Simulation summary

With PBEsol ΔSCF on r2SCAN+rVV10 geometries, we obtain for a surface Ti atom (bonded to 5 N, and to Si of the adsorbate; 0.1 Å below the adsorbate-free surface's top heavy atom; one of 2 alike) beside the adsorbed product of the step SiCl3* → SiCl2* + Cl* (earlier: Si2Cl6 dissociates at its bond to SiCl3; SiCl3 = trichlorosilyl) on bare (100) face of TiN (adsorbed at a surface density of 0.86 × 10¹⁴ per cm²) (remark: its lab check passed, but had no case like this; the program warned about the relaxation's electronic state; its calibration, in a metal, may not carry over; the product may have lower forms) a Ti 2p3/2 core-level binding energy relative to EF (calibrated against one experimental peak) of 454.64 eV.